DFT results

1. NaLiSc2Te4 (P3m1): HSE06 hybrid DFT theoretical bandgap energy 0.48 eV
2. TaNiB (Cmcm): DFT (PBEsol) shear modulus G 165 GPa, Young's modulus (Y) 412 GPa
3. Na<sub>3</sub>Ni<sub>2</sub>O<sub>6</sub> (C2/m), neutral missing O atom: r²SCAN with the RPA's correction RPA-corrected oxygen vacancy formation energy 0.96 eV
4. MoB2O6 (P21): r²SCAN+rVV10 formation energy -2.22 eV per atom
5. NbW<sub>2</sub>C<sub>3</sub> (P-62m): r2SCAN meta-GGA magnetic moment per atom 0.00 Bohr magnetons per atom
6. YPaO<sub>4</sub> (Fd-3m): SCAN volume 12.9 Å^3/atom
7. BaCaHfO<sub>4</sub> (Cmcm): r2SCAN meta-GGA conduction-band effective mass 1.42 m_0
8. (001) B<sub>2</sub>AsP surface (Cmmm): r2SCAN meta-GGA surface energy σ 1.28 J m-2